Computed values

Formula & Symmetry & Case & Functional & Remark & Result \\
\hline
monoclinic As$_{2}$Se$_{3}$ & P2$_{1}$/c & interstitial ruthenium atom & r²SCAN+rVV10 with HSE06 band edges & a lower state may be missing; less sure for a partly filled d or f shell; a charge may not be stable & transition level above valence band (-1/-2) 1.30 eV; transition level below conduction band (-1/-2) 0.69 eV \\
nitrided SiO$_{2}$ film on the polar 4H-SiC surfaces & - & Si atom (bonded to 3 O at 1.61 to 1.64 Å and 1 Si at 2.57 Å; 1.3 Å from the defect's centre; 4.6 Å into the amorphous SiO2 from the interface at the Si face (0001) of 4H-SiC) at an O vacancy (charge 0; 4.6 Å into the amorphous SiO2 from the interface at the Si face (0001) of 4H-SiC) in a stack & r²SCAN ΔSCF on HSE06 geometries & atoms' shifts narrowly missed their lab check; one small model of the interface; the frozen core made Si's shifts 12% too large in test molecules & core-level Si 2p binding-energy shift (relative to the same atom without the defect) -0.72 eV \\
Ru & P6$_{3}$/mmc & free-standing (10-10) slab, 0.47 nm thick,, 4 atomic layers, both surfaces Ru-terminated and cleaved 0.78 Å above the next layer, T = 300 K, transport along [1-210] & r2SCAN & not checked against measurements & ballistic conductance per width 8.91 G₀/nm; ballistic conductance per cross-sectional area 1.47 ×10¹⁵ S/m²; ratio to the bulk's ballistic conductance per area 1.01; ratio to the bulk's conductivity (at the same constant relaxation time) 0.643 \\
gaseous WCl3(OH)⁻ & - & anion of: trichloro(hydroxo)tungsten & ωB97M-V//ωB97X-D3(BJ) & - & ground-state spin multiplicity 4 \\
a-TiO$_{2}$ (4.1 OH/nm²) & - & reaction Ru(PhEt)(Et-chd) → Ru(PhEt)* + Et-chd (Ru(PhEt)(Et-chd) = (1-ethyl-1,4-cyclohexadiene)(ethylbenzene)ruthenium), surface cell area 1.46 nm² & r²SCAN+rVV10 & this method missed its lab check on barriers; a higher saddle may lie on the way; a lower path may exist; crowded by its periodic images; its electronic state is in doubt; may be too low, as electrons probably enter the slab's coarsely sampled conduction band; one patch of a glass that a learned potential made & activation barrier (from the adsorbed state) 1.24 eV \\
a single Ag adatom on bare GaN(10-10) & - & - & rev-vdW-DF2 & the same calculation in r2SCAN+rVV10 missed its lab check on barriers & hopping diffusion barrier in the easiest direction 0.303 eV; hopping diffusion barrier in the second easiest direction 0.521 eV \\
InGaZnO$_{4}$ quenched into the amorphous state at 3 K ps⁻¹ & - & O atom (bonded to 1 In and 2 Ga; 3.16 Å from the defect) at an O vacancy (charge +2; the missing O was bonded to 1 In, 1 Ga and 1 Zn; nearest metals Ga at 2.2 Å, In at 2.3 Å, Zn at 2.3 Å, Zn at 2.7 Å and Zn at 3.2 Å) & r2SCAN & such values missed their lab check; a learned potential made the glass & quadrupole coupling C_Q of ¹⁷O 4.93 MHz; field-gradient asymmetry η 0.57 \\
gaseous Si(NH2)(OSiH3)3 & - & - & ωB97X-D3(BJ) & - & dipole moment 1.16 D \\
a-SiO$_{2}$ (4.1 OH/nm²) & - & Mo(CO)6 adsorbed on a full inhibitor layer of butyl(dimethylamino)dimethylsilane (bound by SiMe2(nBu)(NMe2) + H* → SiC6H15* + C2H7N; 2.1 per nm²), surface cell area 1.45 nm² & r²SCAN+rVV10 & one patch of a glass that a learned potential made; the slab has a lower form & shortest distance from the molecule's C to an inhibitor's H 2.61 Å; height of the precursor's Mo above the undisturbed layer's top heavy atom 0.2 Å; net Bader charge of the adsorbed molecule -0.02 e \\
single In atom on suspended single-layer 1T-PtSe$_{2}$ with one V_Se in the top face & - & - & r²SCAN+rVV10 & this method missed its lab check; may not be converged & binding energy (at its deepest site, against the free atom, positive if bound) 3.10 eV; energy relative to bulk In (at its deepest site) -0.46 eV; energy relative to an adatom on the pristine sheet (at its deepest site) -1.37 eV \\
*PH$_{3}$ → *PH$_{2}$ + *H on RuAl(100) (Al-terminated) & - & - & harmonic transition-state theory on optB88-vdW//rev-vdW-DF2 & the same calculation in rev-vdW-DF2 missed its lab check on barriers; further bonds break past the saddle & log10 of the forward rate constant in s⁻¹ (200 °C) 7.9; log10 of the forward rate constant in s⁻¹ (300 °C) 8.9; log10 of the forward rate constant in s⁻¹ (400 °C) 9.6; log10 of the backward rate constant in s⁻¹ (300 °C, per site at unit coverages) 2.3; log10 of the reaction probability per collision from the gas (300 °C) -2.4 \\
fully strained (unrelaxed in-plane) epitaxial Rh layer on Al(100) & - & 2 atomic layers & r²SCAN+rVV10 & - & work function 5.15 eV; shortest distance from the first layer to substrate Al 2.53 Å; magnitude of the top layer's Hirshfeld spin moment per atom 1.20 μB; top layer's d-band centre relative to the Fermi level -1.61 eV \\